According to r²SCAN+rVV10, an F atom (in F3Si; bonded to Si; one of 3 alike) of reacted SiF4 (split into F3Si (on O) and F (on Mo)) on Mo(110), with half a layer of O in threefold hollows (2×1) (coverage 0.89 per nm²) (remark: other products may be lower) has a d_F-Si of 1.56 angstrom and a height h above the top non-H atom of the adsorbate-free slab of 2.2 angstrom.
At the harmonic transition-state theory on RPBE//rev-vdW-DF2 level, the surface reaction SiHN(C(CH3)(NCH(CH3)2))(CH(CH3)2)(ads) → iPr-amd(ads) + SiH(ads) on Co(0001) (iPr-amd: N,N'-diisopropylacetamidinate) shows a base-10 logarithm of the forward reaction rate constant in s⁻¹ at 200 °C of 2.7, a base-10 logarithm of the forward reaction rate constant in s⁻¹ at 300 °C of 4.4, a base-10 logarithm of the forward reaction rate constant in s⁻¹ at 400 °C of 5.6 and a log10 of the reverse rate constant in s⁻¹ at 300 °C, per site at unit coverages of 7.8.